Calculated properties

NaUBr6 (sodium uranium bromide) (C2)
functional: r²SCAN+U
electron mass (at 13° from [101]): 13 m_e
electron mass (along b): 17 m_e
electron mass (at 13° from [10−1]): 24 m_e

Sr4Pd3Zn (Pmm2)
functional: r2SCAN
field gradient Vzz (Zn): 5.22 ×10²¹ V/m²
field gradient's asymmetry (Zn): 0.75
quadrupole coupling size (Zn): 15.4 MHz
highest NQR line (Zn): 4.25 MHz

Sc2ZrGaN (P4/mmm)
functional: r2SCAN
interband ε2 (0.5 eV): 6.9
interband ε2 (0.75 eV): 2.5
interband ε2 (1 eV): 10
interband ε2 (1.25 eV): 14
interband ε2 (1.5 eV): 11
interband ε2 (2 eV): 30

C2SbY3 (P63/mmc)
functional: r2SCAN
colour CIELAB (L*): 74
colour CIELAB (a*): -3
colour CIELAB (b*): 10
colour CIELAB (C*): 10